Simulation summary

PBE0-D3(BJ)/SMD//B3LYP-D4 gives Ge(SiH3)2F–SiH3 + H2O (aqueous Ge–Si cleavage, SiGe cluster model) (3 further explicit waters, in pure water, associative path) (remark: this method missed its lab check; a structure keeps a stray imaginary mode) a Gibbs free energy of the intermediate (adduct) relative to the separated reactants at 25 °C of 20.0 kJ mol⁻¹.